| formula | symmetry | system | theory | remark | result |
|---|---|---|---|---|---|
| clean GaN(10-10) surface | - | N atom (bonded to H and 2 C, and to Ga of the surface; donating an H bond to N) of intact adsorbed HNMe2, adsorbed at an areal density of 1.01/nm² | PBEsol ΔSCF on r²SCAN+rVV10 geometries | not checked against measurements | N 1s core-electron binding-energy shift relative to N with H and 2 C neighbours in gas-phase HNMe2 0.43 eV |
| amorphous oxide with a metal composition of In:Ga:Zn = 2:1:3 | - | O atom (bonded to 1 In, 1 Ga and 2 Zn; 3.02 Å from the defect) at an O vacancy holding one H (charge -1; as H on metal; the missing O was bonded to 1 In and 3 Zn; nearest metals Zn at 2.0 Å, Zn at 2.2 Å, In at 2.2 Å, Zn at 2.4 Å and Zn at 3.2 Å) | DFT-r2SCAN | not checked against measurements; a learned potential made the glass; it may ionize in a larger cell; metals trap two of the electrons, and in HSE06 such forms are almost never as stable as charge +1; without the cell's charged background, about 0.2 eV higher per unit of positive charge; with the core hole its sign may differ | O 1s XPS binding energy shift (initial-state approximation) referenced to the mean of all O sites in the defect-free film 0.53 eV; ΔEB(O 1s, initial state) with respect to the same site in the defect-free cell 0.09 eV |
| OH-terminated α-cristobalite SiO2(101) bearing 4.9 single Si–OH groups per square nanometer | - | O atom (in C2H6O2Sb; bonded to C and Sb; accepting an H bond from O) of the adsorbed product of the step O-Sb(OEt)2* + H2O → O-Sb(OH)(OEt)* + EtOH (earlier: Sb(OEt)3 binds at O-H and loses OEt as EtOH), adsorbed at an areal density of 0.61/nm² | r²SCAN ΔSCF on r²SCAN+rVV10 geometries | not checked against measurements; the product may have lower forms | initial-state part of the O 1s shift (relative to O bonded to C and Sb in gaseous Sb(OEt)3) 1.29 eV |
| iridium monosilicide (IrSi) | Pnma, #62 | Ca solute, chemical potentials bounded by the elemental phases or spontaneous vacancy formation, competing compounds not considered | RPBE on r²SCAN geometries | the same calculation in r2SCAN missed its lab check; may not be converged with the cell's size; this route is in doubt | equilibrium activation energy for diffusion by the Si vacancy mechanism, relative to its most stable site (Ir-rich limit) 2.23 eV; equilibrium activation energy for diffusion by the Si vacancy mechanism, relative to its most stable site (Si-rich limit) 5.75 eV |
| monoclinic ZrO2(-111) hydroxylated to 4.5 bridged OH groups/nm² | - | O atom (bonded to H and O, and to Zr of the surface; donating an H bond to O) of intact adsorbed H2O2, adsorbed at an areal density of 0.75/nm² | r²SCAN+rVV10 | at best metastable, as a reacted form is lower; a bond of the surface opens | O–H bond length 1.05 Å; bonded O–O distance 1.45 Å; bond length between adsorbate O and surface Zr 2.28 Å; H···O distance as donor D in D–H···O 1.44 Å; height relative to the topmost heavy atom of the surface before adsorption 0.9 Å |
| hydroxylated monoclinic HfO2(-111), with 2.3 terminal OH and 2.3 bridging OH per nm² | - | band of the S-C stretch of CH3 bonded to S (mixed with the skeletal bend at S bonded to C and three O; one mode per cell) at the reacting site after the step OH* + MeSO3H → O3SMe* + H2O, 1.3 nm² cell | r²SCAN+rVV10 | the product may have lower forms | average interatomic distance in the bonds that stretch 1.757 Å; longitudinal interatomic force constant (Cartesian IFC) of the bond 16.6 eV/Å²; share of the assigned vibration in the band 60 % |
| bare TiN(100) | - | O atom (bonded to S, and to Ti of the surface; one of 2 alike) of intact adsorbed SO2, coverage 0.86 per nm² | PBEsol ΔSCF on r²SCAN+rVV10 geometries | not checked against measurements | O 1s BE shift (after adding the work function of the surface without adsorbates, reference: O attached to S in SO2 vapor) -6.08 eV |
| bare GeO2(110) in the rutile structure | - | ordered monolayer of the carboxylic acid C19H38O2 (R-COOH → RCOO* + H*, R = octadecyl, H* on a surface anion), areal density 4.2 nm⁻², 3-molecule supercell | rev-vdW-DF2 | not checked against measurements; sensitive to the slab's thickness | energy change per molecule on reaction of the gas with the uncoated surface (negative if energy is released) -3.15 eV; areal reaction energy ΔE/A (uncoated surface and gas as reference, ΔE < 0 favorable) -13.3 eV/nm² |
| amorphous In-Ga-Zn oxide (In:Ga:Zn = 4:1:1) | - | O atom (bonded to 3 In; 1.81 Å from the defect) at interstitial H (charge -1; as a hydroxyl; nearest metals In at 2.6 Å, In at 2.7 Å, In at 2.7 Å, In at 3.0 Å and In at 3.1 Å) | DFT-r2SCAN | such values missed their lab check; a learned potential made the glass; it may ionize in a larger cell; metals trap two of the electrons, and in HSE06 such forms are almost never as stable as charge +1 | oxygen-17 quadrupolar coupling C_Q 3.71 MHz; asymmetry parameter of the nuclear quadrupole interaction 0.80 |
| zircon (ZrSiO4) | - | Au at an interstitial site, at the energy minimum of the migration path | DFT-HSE06 | a rival form or path lies close; not checked against measurements | defect relaxation volume in charge state -1 at EF = E_VBM 15.4 Å^3; relaxation volume at charge -1, Fermi level at the bottom of the conduction band 11.0 Å^3 |
| the transition state of the gas-phase protolysis AlH(CH3)F + HF → AlHF2 + CH4 | - | singlet path | ωB97X-D3(BJ) | - | absolute frequency of the imaginary mode 536 cm-1; Σq_Hirshfeld (atoms of reactant 1) -0.04 e |
| amorphous InGa3Zn2O8 capped with amorphous HfO2 | - | Ga atom (bonded to 3 O at 1.83 to 1.84 Å and 1 N at 1.87 Å; bonded to the added N; 6.8 Å into the amorphous InGa3Zn2O8 from the interface) at N on O's site with added H (charge 0; 4.9 Å into the amorphous InGa3Zn2O8 from the interface) in a stack | DFT-HSE06 | one small model of the interface; includes a wider rearrangement of the stack | ground-state IAO charge of Ga 0.96 e |
| amorphous gallium-zinc oxide (1:1 Ga:Zn) | - | O atom (bonded to 2 Ga and 1 Zn at 1.85 to 1.99 Å), sample 5, generated by quenching, no defect introduced | r²SCAN with semicore states | such values missed their lab check; a learned potential made the glass | oxygen-17 quadrupolar coupling C_Q 5.07 MHz |
| Ge4SeS3 | P-1, #2 | Ta substituting for Ge, alloy with ordered site occupancy, 2i crystallographic site with 3 adjacent sulfur atoms, 2.44 Å away on average | DD-RSH-CAM | - | zero-phonon line (ZPL) for electron capture at q = +1 0.87 eV; relaxation energy for electron capture in charge state +1 0.21 eV; mean energy of the phonons coupled to electron capture by a center of charge +1 25 meV; S (Huang–Rhys, lower bound) for e⁻ capture at q = +1 8.1; classical ΔEb for nonradiative electron capture at charge +1 0.54 eV; free-to-bound emission peak (radiative electron capture, initial q = +1) 0.67 eV |
| one F atom replacing one O atom in amorphous In-Ga-Zn oxide (In:Ga:Zn atomic ratio 1:1:2) | - | O site, original bond lengths In–O 2.04 Å, Zn–O 2.07 Å, Zn–O 2.10 Å, In–O 2.17 Å | DFT-HSE06 | a learned potential made the glass; not checked against measurements; one site in one model | Fermi level, counted upwards from the conduction band minimum, at which the ion takes two electrons and parts into a neutral O vacancy and a distant ion (charge +1) 0.24 eV |
| amorphous oxide with a metal composition of In:Ga:Zn = 2:3:1 | - | O atom (neighbours Ga at 1.82 Å (which has 4 O), Ga at 1.93 Å (5 O), In at 2.19 Å (5 O), Zn at 2.31 Å (5 O); 2.58 Å from the defect) at an O vacancy (charge +2; the missing O was bonded to 2 In, 1 Ga and 1 Zn; nearest metals In at 2.3 Å, Zn at 2.3 Å, In at 2.9 Å, Ga at 2.9 Å and Ga at 3.4 Å) | LAK ΔSCF on r²SCAN geometries | not checked against measurements; a learned potential made the glass; without the cell's charged background, about 0.2 eV higher per unit of positive charge | O 1s core-level binding energy shift relative to the O average in the defect-free film -0.07 eV |